{"formula": "SnSiO₄", "sg": "Cmmm", "case": "-1% biaxial strain in the (001) plane", "xc": "rigid-ion Morse (force field)", "wavenumber of the lowest-lying optical phonon at the Brillouin zone centre (negative if imaginary) [1/cm]": -225.4}
{"formula": "Sr₃O₂S", "sg": "P-3m1", "xc": "MACE-MPA-0 (machine-learned potential)", "wavenumber of the lowest-lying optical phonon at the Brillouin zone centre (negative if imaginary) [1/cm]": 75.43}
{"formula": "TaNbN₂", "sg": "P-6m2", "case": "+2% biaxial strain in the (11-20) plane", "xc": "PBE", "wavenumber of the lowest-lying optical phonon at the Brillouin zone centre (negative if imaginary) [1/cm]": 129.8}
{"formula": "PtAgCu₂", "sg": "P4/mmm", "xc": "PBE", "wavenumber of the lowest-lying optical phonon at the Brillouin zone centre (negative if imaginary) [1/cm]": 31.16}
{"formula": "MnGa", "sg": "P4/mmm", "case": "on the lattice of TiGa", "xc": "PBE", "wavenumber of the lowest-lying optical phonon at the Brillouin zone centre (negative if imaginary) [1/cm]": 125.3}
{"formula": "InCu₃O₂", "sg": "R-3m", "case": "+1.2% biaxial strain in the (0001) plane", "xc": "CHGNet 0.3.0 (machine-learned potential)", "wavenumber of the lowest-lying optical phonon at the Brillouin zone centre (negative if imaginary) [1/cm]": 57.67}
{"formula": "HfTi2N3", "sg": "I4/mmm", "xc": "PET-MAD-S 1.6 (machine-learned potential)", "wavenumber of the lowest-lying optical phonon at the Brillouin zone centre (negative if imaginary) [1/cm]": 131.4}
{"formula": "GeSiC₂", "sg": "P3m1", "case": "+2.4% biaxial strain in the (11-20) plane", "xc": "PBEsol", "wavenumber of the lowest-lying optical phonon at the Brillouin zone centre (negative if imaginary) [1/cm]": 201.2}
{"formula": "Na₂MgCd", "sg": "P6₃/mmc", "xc": "vdW-DF-cx", "wavenumber of the lowest-lying optical phonon at the Brillouin zone centre (negative if imaginary) [1/cm]": 58.22}
{"formula": "Ga₂NTe", "sg": "R-3m", "xc": "PET-OMat-S (machine-learned potential)", "wavenumber of the lowest-lying optical phonon at the Brillouin zone centre (negative if imaginary) [1/cm]": -282.6}
{"formula": "BaHf3O6", "sg": "R32", "xc": "SevenNet-l3i5 (machine-learned potential)", "remark": "doubtful: it relaxed to a cell whose proportions differ from the given one's by over 8%", "wavenumber of the lowest-lying optical phonon at the Brillouin zone centre (negative if imaginary) [1/cm]": -170.9}
{"formula": "RuPdGe", "sg": "P4/nmm", "xc": "MACE-MPA-0 (machine-learned potential)", "wavenumber of the lowest-lying optical phonon at the Brillouin zone centre (negative if imaginary) [1/cm]": 44.13}